Relaxed structures from a DFT study of a regular O atom near the interface of amorphous Al2O3 on SnO(001)

They can include metastable forms and reference structures, such as a clean host or a free molecule. Learned potentials proposed many of the starting structures, and made any amorphous part.

A reaction's end (Al50HO123Sn48, charge +1), relaxed in HSE06+D3(BJ):
222
Lattice="10.7281 0 0 0 10.7281 0 0 0 28.4067" pbc="T T T"
Sn 7.065 1.93 1.725
Sn 4.518 4.607 1.709
Sn 9.92 4.694 1.694
Sn 7.141 7.335 1.697
Sn 9.672 10.087 1.717
Sn 1.717 2.022 1.755
Sn 1.806 7.446 1.865
Sn 4.273 9.988 1.903
O 8.521 3.322 2.749
O 3.216 6.034 2.815
O 8.589 6.007 2.843
O 5.687 8.606 2.843
O 5.623 0.559 2.897
O 0.272 0.727 2.863
O 3.16 3.339 2.923
O 5.904 5.925 2.862
O 0.557 6.107 2.909
O 8.382 8.692 2.922
O 0.33 8.784 2.853
O 2.937 0.659 2.99
O 8.298 0.658 2.989
O 5.837 3.239 2.959
O 0.464 3.411 2.983
O 3.011 8.689 3.16
Sn 9.743 2.035 4.025
Sn 7.227 4.624 3.983
Sn 1.844 4.698 4.044
Sn 9.801 7.377 4.013
Sn 4.409 1.976 4.078
Sn 4.5 7.261 4.06
Sn 7.026 9.991 4.051
Sn 1.586 10.098 4.104
Sn 1.735 1.927 6.53
Sn 7.097 1.884 6.523
Sn 4.536 4.567 6.525
Sn 9.899 4.599 6.516
Sn 1.798 7.292 6.524
Sn 7.163 7.252 6.522
Sn 4.352 9.93 6.53
Sn 9.713 9.958 6.526
O 5.677 0.524 7.645
O 0.316 0.587 7.633
O 3.163 3.244 7.646
O 8.528 3.234 7.601
O 3.215 5.927 7.632
O 0.363 8.633 7.624
O 5.733 8.572 7.618
O 2.991 0.562 7.694
O 8.355 0.556 7.724
O 5.845 3.208 7.736
O 0.473 3.269 7.735
O 5.901 5.891 7.695
O 8.578 5.918 7.657
O 0.54 5.953 7.692
O 8.418 8.596 7.731
O 3.056 8.605 7.766
Sn 4.421 1.877 8.804
Sn 9.78 1.904 8.79
Sn 1.857 4.597 8.796
Sn 7.225 4.557 8.794
Sn 4.484 7.241 8.799
Sn 9.846 7.266 8.8
Sn 7.033 9.921 8.805
Sn 1.671 9.955 8.801
Sn 1.754 1.797 11.236
Sn 9.929 4.429 11.231
Sn 7.097 1.798 11.32
Sn 4.612 4.489 11.269
Sn 1.896 7.19 11.267
Sn 7.138 7.192 11.28
Sn 4.353 9.863 11.322
Sn 9.697 9.903 11.274
O 0.287 0.492 12.346
O 3.219 3.134 12.308
O 0.354 8.516 12.346
O 8.565 3.129 12.37
O 0.609 5.845 12.418
O 3.283 5.83 12.389
O 8.649 5.816 12.353
O 5.757 8.53 12.407
O 8.32 0.424 12.514
O 2.968 0.479 12.474
O 5.659 0.463 12.467
O 0.523 3.151 12.466
O 5.968 5.834 12.474
O 5.877 3.15 12.551
O 3.061 8.514 12.574
O 8.43 8.465 12.589
Sn 9.89 7.14 13.334
Sn 1.942 4.439 13.5
Sn 4.403 1.827 13.615
Sn 9.825 1.83 13.6
Sn 7.266 4.477 13.603
Sn 4.51 7.157 13.63
Sn 1.653 9.896 13.596
Sn 7.013 9.851 13.617
O 10.477 4.564 15.654
Al 10.399 6.513 15.854
O 1.507 6.253 16.037
O 3.051 8.8 16.406
Al 1.376 4.539 16.535
O 0.113 8.188 16.667
O 8.943 6.089 16.928
Al 1.868 7.688 16.936
H 5.895 8.9 16.942
O 2.646 3.589 17.11
Al 9.543 4.421 17.137
O 9.029 0.096 17.335
O 0.648 1.714 17.336
Al 3.706 9.849 17.547
O 8.692 2.985 17.636
O 5.863 4.019 17.69
Al 9.946 9.302 17.655
O 5.673 9.32 17.793
O 3.422 0.763 17.891
Al 9.809 1.581 17.935
Al 2.256 2.099 17.858
O 8.33 8.609 17.958
O 0.295 4.75 18.073
Al 7.549 10.329 18.245
Al 7.023 2.981 18.402
Al 8.385 6.897 18.385
O 4.37 6.702 18.465
O 1.759 7.13 18.649
O 6.759 1.216 18.708
O 6.773 6.66 18.893
Al 5.786 5.124 19.027
Al 5.511 7.858 19.041
O 3.134 9.354 19.117
O 0.036 9.434 19.227
Al 0.52 5.949 19.379
O 9.66 1.244 19.642
O 9.48 6.256 19.592
O 2.261 1.973 19.71
Al 3.254 6.16 19.684
O 7.124 4.094 19.821
Al 3.047 0.31 19.871
Al 1.653 8.569 19.952
O 7.739 10.139 20.001
O 1.916 5.038 20.197
O 4.601 5.171 20.412
Al 6.465 0.797 20.511
Al 9.627 10.084 20.504
O 4.608 0.617 20.658
O 5.707 8.465 20.686
Al 2.13 3.342 20.834
O 0.587 7.295 20.783
O 3.041 7.401 20.996
Al 10.034 2.027 21.131
O 1.939 10.012 21.082
O 8.98 8.492 21.331
O 6.284 2.318 21.428
Al 9.437 6.702 21.378
O 0.611 3.085 21.609
Al 7.287 3.907 21.595
Al 7.274 9.033 21.559
O 3.609 3.201 21.796
O 8.885 3.168 21.825
O 10.121 0.405 21.875
O 7.89 5.829 21.895
Al 4.487 7.96 21.916
Al 4.662 1.827 21.983
Al 1.501 6.441 22.086
O 6.878 10.699 22.115
Al 4.375 4.867 22.214
O 10.6 5.608 22.34
O 5.016 6.515 22.691
Al 2.123 9.501 22.751
Al 10.136 3.927 22.931
O 2.663 5.312 22.88
O 6.04 4.353 23.002
O 3.883 9.244 22.959
Al 6.746 6.352 23.14
O 6.907 8.248 23.085
O 1.528 7.862 23.221
Al 7.384 0.629 23.636
Al 10.522 0.577 23.621
O 4.412 1.099 23.555
O 1.405 10.636 23.833
O 10.501 2.315 23.907
O 7.3 2.291 24.116
O 8.936 10.678 24.108
O 9.127 4.42 24.326
Al 4.678 9.99 24.372
O 4.016 3.685 24.632
Al 2.682 4.842 24.616
Al 5.875 3.365 24.684
O 7.152 6.64 24.835
O 6.418 10.408 24.827
Al 1.471 7.457 24.934
Al 6.935 8.446 24.899
Al 3.748 1.838 25.096
O 1.085 4.321 25.144
O 5.142 8.413 25.242
Al 8.405 3.003 25.412
O 2.91 6.446 25.398
O 10.688 6.735 25.437
Al 0.512 2.581 25.535
O 3.619 10.64 25.635
O 2.102 1.852 25.686
Al 10.094 5.048 25.682
Al 1.706 0.01 25.804
O 1.461 8.922 25.797
O 10.691 0.573 25.869
O 5.308 2.054 25.886
O 7.001 4.039 25.891
Al 9.082 10.593 25.894
O 8.472 8.86 26.006
Al 7.078 5.723 26.341
Al 4.331 7.224 26.301
Al 6.324 0.758 26.438
O 8.031 1.188 26.408
O 9.879 3.335 26.421
Al 9.609 7.561 26.648
O 8.791 5.984 26.829
O 5.56 6.236 26.974
O 3.433 8.256 27.43
Al 3.886 10.012 27.417
Al 1.609 8.699 27.597
O 5.527 10.519 27.587
O 2.127 10.423 27.669
O 10.688 8.169 27.851
